DFT results

With r²SCAN, we obtain for the (110) surface of Hf1 O1 Ti2 (Cmmm, no. 65) (outermost layer a half-occupied layer of O, subsurface Ti) an outer atoms move out from slab middle (O) of -0.21 Å.
With r2SCAN+rVV10, we obtain for the (001) surface of Ag4 Ba3 Bi4 (Immm, no. 71) (outermost layer a half-occupied layer of BaBi2, subsurface Ba) an outer atoms move out from slab middle (Ba) of 0.11 Å and an outer atoms move out from slab middle (Bi) of -0.08 Å.
Calculations on the (001) surface of Cl1 H1 Mn1 O1 (Pnma, no. 62) (outermost layer H, subsurface Cl) with r2SCAN+U+rVV10 yield an outer atoms move out from slab middle (H) of -0.01 Å.
With r2SCAN+rVV10, we obtain for the (001) surface of Ni2 Se1 Ta1 Te1 (Pnma, no. 62) (outermost layer TeSe, subsurface 2 Ni) an outer atoms move out from slab middle (Se) of 0.01 Å and an outer atoms move out from slab middle (Te) of 0.03 Å.
With r²SCAN, we obtain for the (110) surface of Ga1 Gd1 (Cmcm, no. 63) (outermost layer Gd, subsurface Ga) an outer atoms move out from slab middle (Gd) of -0.32 Å.
With r²SCAN, we obtain for the (001) surface of Ag2 Cr2 Mn1 Se6 (C2/m, no. 12) (outermost layer a half-occupied layer of Ag, subsurface 3 Se) an outer atoms move out from slab middle (Ag) of -0.46 Å.
Calculations on the (010) surface of Eu2 N3 Si1 (Cmce, no. 64) (outermost layer Eu, subsurface N) with r²SCAN yield an outer atoms move out from slab middle (Eu) of -0.09 Å.
Calculations on the (001) surface of Ba3 Mo2 O7 (I4/mmm, no. 139) (outermost layer O, subsurface Ba) with r2SCAN+U yield an outer atoms move out from slab middle (O) of -0.02 Å.
Calculations on the (10-11) surface of rhombohedral perovskite LaAlO3 (outermost layer a half-occupied layer of LaO, subsurface O) with r²SCAN yield an outer atoms move out from slab middle (La) of 0.06 Å and an outer atoms move out from slab middle (O) of -0.21 Å.
Calculations on the (011) surface of monoclinic WO2 (P21/c, no. 14) (outermost layer O, subsurface O and W4O4) with r2SCAN+U yield an outer atoms move out from slab middle (O) of -0.16 Å.
With r²SCAN, we obtain for the (100) surface of V4SiSb2 (I4/mcm) (ending in V over Sb) an outer atoms move out from slab middle (V) of -0.15 Å.
Calculations on the (0001) surface of F1 Ho1 O1 (R-3m, no. 166) (outermost layer F, subsurface Ho) with r²SCAN yield an outer atoms move out from slab middle (F) of 0.00 Å.
Calculations on the (110) surface of Mg5In2 (Ibam) (ending in Mg over In) with r²SCAN yield an outer atoms move out from slab middle (Mg) of -0.13 Å.
Calculations on the (101) surface of Rh1 Te2 Y6 (Pnma, no. 62) (outermost layer Y, subsurface a half-occupied layer of Y, Rh, Y, Te and Y) with r2SCAN+rVV10 yield an outer atoms move out from slab middle (Y) of -0.32 Å.
Calculations on the (100) surface of Sc1 Y1 (Pmma, no. 51) (outermost layer Sc1 Y1, subsurface Sc1 Y1) with r²SCAN yield an outer atoms move out from slab middle (Y) of 0.01 Å and an outer atoms move out from slab middle (Sc) of -0.10 Å.
Calculations on the (211) surface of Ta (Im-3m) (ending in half a plane of Ta over Ta) with r²SCAN yield an outer atoms move out from slab middle (Ta) of -0.27 Å.